Calculated properties

Mg4SnSiO8 in P3m1; SevenNet-l3i5+D3(BJ) (machine-learned potential); shear modulus (Hill average): 45.71 GPa; Young's modulus (Hill average): 120.4 GPa; elastic constant C11: 154.5 GPa; elastic constant C12: 77.35 GPa; elastic constant C13: 62.77 GPa; elastic constant C33: 296.7 GPa